DFT results

When monoclinic Pt8InGa2 in C2/m is calculated with r2SCAN, the formation energy is -0.41 eV per atom.
We ran r2SCAN on Mg8Au3Bi2 in Cmmm and found that its states at Fermi level with spin-orbit coupling is 0.20 per eV per atom.
We ran r2SCAN on NiAl in C2/m and found that its plasma frequency is 4.83 eV, its rms Fermi velocity is 5.61 ×10⁵ m/s, its resistivity times mean free path is 12.6 ×10⁻¹⁶ Ω m², its lowest plasma frequency is 3.20 eV, its highest plasma frequency is 6.15 eV and its resistivity times mean free path along best axis is 8.18 ×10⁻¹⁶ Ω m².
When BaIn2P2 in P63/mmc is calculated with r2SCAN+rVV10, the nearest neighbours (In–P) is 2.65 Å and the nearest neighbours (Ba–P) is 3.20 Å.
We ran r2SCAN+rVV10 on orthorhombic Ba2MnS3 in Pnma and found that its gap slope with pressure is -47.9 meV/GPa, its calculated gap slope with log volume is 2.31 eV, its calculated least direct gap slope with log volume is 2.31 eV, its log moment slope with log volume is 0.09 and its hydrostatic bulk modulus is 48.2 GPa.
When monoclinic Cr2TiSe6 in C2/m is calculated with r2SCAN+rVV10, the states at the Fermi level is 0.43 per eV per atom.
We ran r2SCAN+U on triclinic MgCr2O2(PO4)2 in P-1 and found that its magnetic moment is 0.27 μB per atom.
When orthorhombic LiY4AgO8 in Cmmm is calculated with HSE06, the calculated band gap is 2.65 eV.
When tetragonal Ca4Al6WO16 in I-4 is calculated with r2SCAN, the mean Bader charge (Ca) is 1.64 e, the mean Bader charge (Al) is 2.57 e, the mean Bader charge (W) is 2.92 e and the mean Bader charge (O) is -1.56 e.
We ran r2SCAN+rVV10 on triclinic Tb6NiBr10 in P-1 and found that its elastic constant (C11) is 53.2 GPa, its elastic constant (C12) is 11.2 GPa, its elastic constant (C13) is 9.5 GPa, its elastic constant (C22) is 55.8 GPa, its elastic constant (C23) is 12.2 GPa and its elastic constant (C33) is 46.1 GPa.
When tetragonal AcOAt in P4/nmm is calculated with r2SCAN+rVV10, the mean Bader charge (Ac) is 2.16 e, the mean Bader charge (O) is -1.45 e and the mean Bader charge (At) is -0.71 e.
We ran r2SCAN on Y6In2CO in Fm-3m and found that its mean Bader basin volume (Y) is 17.7 Å³, its mean Bader basin volume (In) is 44.2 Å³, its mean Bader basin volume (C) is 18.7 Å³ and its mean Bader basin volume (O) is 13.7 Å³.
We ran r2SCAN+rVV10 on trigonal KAgSnBr6 in P-31c and found that its field gradient Vzz (K) is -0.34 ×10²¹ V/m², its field gradient's asymmetry (K) is 0.00, its quadrupole coupling size (K) is 0.489 MHz, its highest NQR line (K) is 0.245 MHz, its field gradient Vzz (Ag) is 1.63 ×10²¹ V/m² and its field gradient's asymmetry (Ag) is 0.00.
When monoclinic Au2ZnIn in P21/m is calculated with r2SCAN, the formation energy is -0.20 eV per atom.
When YMgSi in P-62m is calculated with r2SCAN, the mean Bader basin volume (Y) is 17.8 Å³, the mean Bader basin volume (Mg) is 7.2 Å³ and the mean Bader basin volume (Si) is 39.8 Å³.
We ran r2SCAN on CaMg9Ga3 in C2/m and found that its resistivity times mean free path along worst axis is 17.7 ×10⁻¹⁶ Ω m².